Compound; Symmetry; Case; Method; Remark; Result
amorphous InGaZnO4 (cooled at 3 K/ps); -; "Ga atom (neighbours O at 1.83, 1.83, 1.83 and 1.92 Å; nearest metal In at 2.93 Å), defect-free, quenched sample 7"; r²SCAN; "not checked against measurements; a learned potential made the glass"; initial-state Ga 1s binding-energy shift (relative to its element's mean in the defect-free film) 0.35 eV
intermetallic NbAu2; P6/mmm; r2SCAN structure; LAK; the lattice has imaginary phonons at 295 K in one or more functionals; "product ρλ of resistivity and mean free path (constant mean free path, along a) 29.8 ×10⁻¹⁶ Ω m²; product ρλ of resistivity and mean free path (constant mean free path, along c) 9.54 ×10⁻¹⁶ Ω m²; product ρλ of resistivity and mean free path (constant mean free path, from the conductivity's mean over directions) 17.5 ×10⁻¹⁶ Ω m²"
amorphous Si3N4 surface with 4.3 NH2 nm⁻² and 4.3 NH nm⁻²; -; "reaction C3H7Cl2Si* + H2O → C3H8Cl2OSi + H* at a full inhibitor layer of trichloro(propyl)silane (bound by Si(nPr)Cl3 + H* → SiC3H7Cl2* + HCl; 2.6 per nm²), 1.16 nm² cell, gas at 10 Pa"; transition-state theory on ωB97M-V//r2SCAN+rVV10; "r2SCAN+rVV10 missed its lab check on layers' densities and losses; a higher saddle may lie on the way; its edge-sharing tetrahedra may be unusually reactive; one patch of a glass that a learned potential made; the slab has a lower form"; "Arrhenius activation energy of the reaction from the adsorbed state (250 °C) 1.18 eV; log10 of the rate constant of the reaction from the adsorbed state in s⁻¹ (250 °C) -0.2; log10 of the reverse rate constant in s⁻¹ (250 °C) -1.5; log10 of the reaction probability per collision (250 °C) -12.8"
reaction AlF3(g) + SiHCl3(g) → Al(SiCl3)F2(g) + HF(g); -; -; transition-state theory with Eckart tunneling on PW6B95-D3(BJ)//ωB97X-D3(BJ); not checked against measurements; "log10 of the rate constant in cm³ molecule⁻¹ s⁻¹ (100 °C, high-pressure limit) -36.5; log10 of the rate constant in cm³ molecule⁻¹ s⁻¹ (200 °C, high-pressure limit) -31.8; log10 of the rate constant in cm³ molecule⁻¹ s⁻¹ (300 °C, high-pressure limit) -28.6; log10 of the rate constant in cm³ molecule⁻¹ s⁻¹ (400 °C, high-pressure limit) -26.4"
SiHCl3 on Ni/Si-terminated NiSi(111) in the presence of preadsorbed silicon (2.6 × 10¹⁴ atoms/cm²); -; 1.16 nm² cell; r2SCAN+rVV10//rev-vdW-DF2; the same calculation in rev-vdW-DF2 missed its lab check on clean surfaces; "adsorption energy (negative if bound) -0.41 eV; change in adsorption energy from the clean surface (positive if weaker) 0.01 eV"
AlBrCl2 adsorbed on Al/Sc-terminated Al3Sc(111); -; -; rev-vdW-DF2; -; "zero-point energy change on adsorption 0 eV; net Bader charge on the adsorbate -1.02 e; work function change on adsorption (one adsorbate per 1.16 nm²) 0.61 eV; highest harmonic wavenumber of the adsorbate 492 cm-1"
gas-phase dissociative ionization e⁻ + InMeCl → InCl + CH3⁺ + 2 e⁻; -; -; PBE0-D3(BJ)//ωB97X-D3(BJ); not checked against measurements; thermochemical threshold energy at 0 K 10.61 eV
Si(100)-(2×1) passivated with one H per dimer atom (two per dimer); -; etch step Br2(g) → Br (on its neighbour Si) + Br (on the site's own Si), with the surface's Si-Si parted (the first reaction of Br2 near the Si-Si back bond of (*Si)2(*SiH)SiH), 1.18 nm² cell; HSE06-D3(BJ)//r2SCAN+rVV10; not checked against measurements; "adsorption energy before reaction (negative if bound) -0.43 eV; reaction energy (from the separated reactants to the product) -2.76 eV"
second intermediate in the aqueous cleavage of the Si-Si bond of Si(OH)3-SiH3 (a cluster model of silicon) by OH⁻; -; "no further explicit waters, etchant at 1 mol/L, associative path; at this point: with the bond broken and a new group on the center"; ωB97M-V/SMD//B3LYP-D4; -; "intrinsic atomic orbital charge on the central Si 1.95 e; intrinsic atomic orbital charge on the leaving Si -0.29 e"
aqueous cleavage of the Si-O bond of Si(CH3)2(CH2OC(O)(C(CH3)(=CH2)))-OCH3 by acid hydrolysis with H3O⁺; -; 3 further explicit waters, etchant at 1 mol/L, associative path; ωB97M-V/SMD//B3LYP-D4; this method missed its lab check; "Gibbs energy barrier at 25 °C (largest rise from the reactants or any minimum reached first) 55.6 kJ/mol; log10 of the Eyring rate per bond in s⁻¹ (25 °C, 1 mol/L of etchant) 3.0; log10 of the second-order Eyring rate constant per bond in L mol⁻¹ s⁻¹ (25 °C, dilute limit) 3.0"
reaction MoOCl4(g) + SiH4(g) → MoO(SiH3)Cl3(g) + HCl(g); -; -; ωB97M-V//ωB97X-D3(BJ); not checked against measurements; "reaction enthalpy at 298 K 11.7 kJ/mol; Gibbs energy of reaction at 100 °C and 1 bar 5.9 kJ/mol; Gibbs energy of reaction at 200 °C and 1 bar 4.4 kJ/mol; Gibbs energy of reaction at 300 °C and 1 bar 2.8 kJ/mol; Gibbs energy of reaction at 400 °C and 1 bar 1.1 kJ/mol"
the fcc Cu(111) / L12 Al3Li(111) junction; -; listed from the bottom up, matched at 19:4 surface cells, strained by up to 1.3%, each crystal's close-packed rows turned from the last one's by 23°; r²SCAN; "an idealized interface; a layer is distorted or partly rebuilt"; "net Bader charge per area of the lower Cu -6.6 e/nm²; net Bader charge per area of the upper Al3Li 6.6 e/nm²"
model native oxide of Cu: Cu2O(100), bridging OH coverage 5.6 per nm²; -; "MoCl5 adsorbed on a full inhibitor layer of bis(dimethylamino)dimethylsilane (bound by SiMe2(NMe2)2 + H* → SiC4H12N* + C2H7N; 1.4 per nm²), less one molecule per cell,, 1.43 nm² cell"; optB88-vdW//r2SCAN+rVV10; not checked against measurements; molecular adsorption energy (negative if bound) -2.48 eV
pristine W(110) compared with an amorphous Si3N4 surface carrying 4.3 NH2 and 4.3 NH groups per nm²; -; "initial uptake of (cyclopentadienyl)trimethoxohafnium after the inhibitor bis(dimethylamino)dimethylsilane (100 Pa; a full layer wherever it stays), precursor at 10 Pa"; transition-state theory on r2SCAN+rVV10 (no better than guessing on published processes); "this method missed its lab check on sticking probabilities; first steps on ideal surfaces, not a film's selectivity; one patch of a glass that a learned potential made; the slab has a lower form; this approach missed its lab check on selectivity; uptake on W(110) is rough"; "log10 of the uptake rate on W(110) over that on Si3N4 (150 °C) -14.6; log10 of the uptake rate on W(110) over that on Si3N4 (250 °C) -12.8; log10 of the uptake rate on W(110) over that on Si3N4 (350 °C) -11.2"
thermal ALD of CuAl2 on Al-terminated θ-CuAl2(001) from [CuCl]3, then Al(CH3)2Cl, then H2; -; doses: 10 Pa for 2 s then 100 Pa for 10 s then 100 Pa for 10 s, with 5 s purges; a mean-field microkinetic model on optB88-vdW//rev-vdW-DF2 (worse than guessing on published processes); "this model missed its lab check; growth from the precursor alone may be false; saturation is unsure, as dense layers rebuild the surface; no growth of CuAl2, with solid C favoured; that may be false, as this functional puts deposition too far uphill; not yet steady; a gap in growth may be false, as a full layer can jam in the model"; "net Al growth per cycle (200 °C) 0.00 atoms/nm²; net Cu growth per cycle (200 °C) 0.049 atoms/nm²"
c-BP; -; Be(B), charge -1, no free-carrier scattering, 1e20 defects/cm³; HSE06 (partly with r2SCAN force constants) + T-matrix and Boltzmann transport; the same calculation in r2SCAN missed its lab check on dopants that give free carriers; "reduction of the lattice thermal conductivity at 300 K 30 %; added thermal resistivity at 300 K 0.80 m K/kW"
Si–O bond breaking by HF2⁻(aq) in the Si(OH)3-OB(OH)2 cluster model of borosilicate glass; -; 3 further explicit waters, etchant at 1 mol/L, associative path; B3LYP-D4/C-PCM; this method missed its lab check; Gibbs energy rise at 25 °C (between the two points that set ωB97M-V's barrier) 43.1 kJ/mol
cation-codoped polar orthorhombic ZrO2 containing Gd (3.12% of cation sites) and Nb (3.12% of cation sites); -; stress-free, one quasi-random Zr30GdNbO64 cell, single domain, axis 1 the long one and 3 along the polarization as counted from fluorite; r2SCAN+rVV10; -; "clamped-ion piezoelectric constant e33 0.66 C/m²; internal-strain part of the piezoelectric constant e33 -2.40 C/m²; clamped-ion elastic constant C33 420 GPa"
an isolated pair of neutral Ge and Lu atoms; -; lowest electronic state found, head-on collision, by centre-of-mass energy; scalar-relativistic ωB97M-V; not checked against measurements; "distance of closest approach (at 1 eV) 2.003 Å; distance of closest approach (at 3 eV) 1.869 Å; distance of closest approach (at 10 eV) 1.641 Å; distance of closest approach (at 30 eV) 1.396 Å; distance of closest approach (at 100 eV) 1.123 Å; distance of closest approach (at 300 eV) 0.884 Å"
perovskite SrTiO3 with 1 Ca for Ti and 1 O vacancy in 4 formula units; -; lowest arrangement found, stress-free, space group Cm, pseudocubic axes a ≤ b ≤ c; r2SCAN+rVV10; "not checked against measurements; the perovskite cell is partly reconstructed"; "lattice constant a 3.892 Å; lattice constant b 3.900 Å; lattice constant c 4.192 Å; volume per formula unit 63.60 Å³; mean bond angle at the anions that join octahedra 160.6 degrees; largest deviation of a cell angle from 90° 1.7 degrees"
the reaction Ir(cyclo[CCH2CH2CHCHCH2CH2CH])* → Ir* + cyclo[CCH2CH2CHCHCH2CH2CH]* on Ir(111); -; -; optB88-vdW//rev-vdW-DF2; this method puts whole depositions too far uphill; reaction energy (each species adsorbed separately) 1.15 eV
α-cristobalite SiO2(101) with 4.9 single silanols per nm²; -; "reaction O-SiH3* + H2O + H2O → O-SiH2(OH)* + H2 + H2O (co-reactant's ligand exchange; following O-H* + SiH3(NiPr2) → O-SiH3* + HNiPr2; the grafted Si is bonded to one O of the surface), 1.63 nm² cell"; transition-state theory on RPBE//r2SCAN+rVV10; "r2SCAN+rVV10 missed its lab check on barriers; a higher saddle may lie on the way"; "log10 of the rate constant of crossing the barrier in s⁻¹ (from the adsorbed state, 100 °C) -6.2; log10 of the rate constant of crossing the barrier in s⁻¹ (from the adsorbed state, 200 °C) -2.5; log10 of the rate constant of crossing the barrier in s⁻¹ (from the adsorbed state, 300 °C) -0.2; log10 of the rate constant of crossing the barrier in s⁻¹ (from the adsorbed state, 400 °C) 1.4"
cerium-doped Hf0.5Zr0.5O2 in the polar Pca2_1 phase, Ce on 6.25% of cation sites; -; clamped to the polar phase's (111) plane at 0% biaxial strain, in its own lowest orientation, one quasi-random Hf15Zr15Ce2O64 cell; r²SCAN; not checked against measurements; "shortest edge of the pseudocubic cell 5.084 Å; middle edge of the pseudocubic cell 5.110 Å; longest edge of the pseudocubic cell 5.281 Å"
Al-doped Cu(111) (one substitutional dopant, site 4.1 Å below the surface); -; -; RPBE on rescaled rev-vdW-DF2 geometries; the same calculation in rev-vdW-DF2 missed its lab check on pure metals; substitution energy (Al taken from solid Al, Cu returned to solid Cu) -0.70 eV
cyclo[CCHCH2CH(O)CHCH]* + * → cyclo[CCHCHCH(O)CHCH]* + H* over Ru(10-15); -; -; harmonic transition-state theory on optB88-vdW//rev-vdW-DF2; the same calculation in rev-vdW-DF2 missed its lab check on barriers; "log10 of the forward rate constant in s⁻¹ (200 °C) 8.5; log10 of the forward rate constant in s⁻¹ (300 °C) 9.3; log10 of the forward rate constant in s⁻¹ (400 °C) 9.9; log10 of the backward rate constant in s⁻¹ (300 °C, per site at unit coverages) 3.3"
unimolecular decomposition of the free InHF cation to H + InF⁺; -; -; ωB97M-V//ωB97X-D3(BJ); not checked against measurements; dissociation energy at 0 K 3.06 eV
HfF4(100) with an extra HfF4 formula unit; -; reaction Hf* + 4 F* + 2 CH4(g) → HfF2(CH3)2(g) + 2 HF(g) at the added Hf atom (originally bonded to 6 F), 1.52 nm² cell; ωB97M-V//r2SCAN+rVV10; r2SCAN+rVV10 missed its lab check on which materials etch; overall reaction energy per atom removed 6.72 eV
Si4O5N2 in the amorphous state; -; reaction Si-N + H2O → Si-OH + H-N of one molecule with one Si-N bond, lowest found in a search over such bonds; r2SCAN+rVV10; "this method missed its lab check on reaction energies; a learned potential made the glass"; reaction energy (from the free gas and the empty glass, negative if favourable) -2.56 eV
Cl substituting for Co at the coincidence interface of B20 CoSi(001) with two sheets of graphene; -; one solute atom per 0.77 nm², matched at 4:15 surface cells, rotated by 15°, graphene strained by 0.8% and -3%; rev-vdW-DF2; "not checked against measurements; an idealized interface, with no sites tried inside the graphene; the interface was relaxed in a higher electronic state; the solute relaxes over 1 Å off that site"; segregation energy from a substitutional site in bulk CoSi (negative if bound) (most stable site) -5.63 eV
gas-phase reaction CH3CH(CH3)NC(CH3)NC(CH3)CH3 → CH3CHNC(CH3)NC(CH3)CH3 + CH3; -; -; rev-vdW-DF2//PBE0-D3(BJ); not checked against measurements; reaction enthalpy at 298 K 288.5 kJ/mol
zinc-blende ZnS(110), with one H2S for each top Zn, a third of them split into SH and H; -; etch step *Zn + *SH + HBr(g) → *Zn-Br + H2S(g) (HBr turning SH into H2S), 1.22 nm² cell; r2SCAN+rVV10; "not checked against measurements; the product is barely a minimum; the reference surface relaxed to a lower form"; reaction energy (from the separated reactants to the adsorbed products, before desorption) -0.13 eV
AlMe2Cl adsorbed on bare bixbyite In2O3(111); -; coverage 0.56 per nm², intact; r2SCAN+rVV10; -; "deformation energy of the surface 0.44 eV; deformation energy of the adsorbate 1.07 eV; interaction energy of the deformed adsorbate and surface -4.61 eV; nonlocal dispersion term of the adsorption energy -0.39 eV"